Computed values

crystal	symmetry	method	distance to the next valence band [eV]
RbSeO₂Cl	P2₁/m	r2SCAN	0.00
LiCoPdO₄	Imma	r²SCAN+U	0.00
BaVF7	P21/m	r2SCAN	0.00
Ba₄PbZr₃O₁₂	Im3̄m	r2SCAN	0.00
CH₃CsN₂O	P2₁2₁2₁	r²SCAN+rVV10	0.00
BaGaNbO5	C2/c	r2SCAN	0.07
AcHIBr	R3m	r²SCAN+rVV10	0.08
KNa₃Ag₂As₂	Pm	r2SCAN	0.07
K2Th(BO3)2	R-3m	r2SCAN	0.26
La₂Ti₃O₉	P6₃/m	r2SCAN	0.03
C₁₆H₂₄Br₄N₂Zn	P1	r²SCAN+rVV10	0.01
C7H5ONS	P21	r²SCAN+rVV10	0.00
Ba₃GaAs₃	Cmce	r²SCAN+rVV10	0.00
KBaI2Br	Cmcm	r²SCAN+rVV10	0.10
PaOTeI	R3m	r²SCAN+rVV10	0.00
Ag₅PSe₄Cl₂	Amm2	r2SCAN	0.09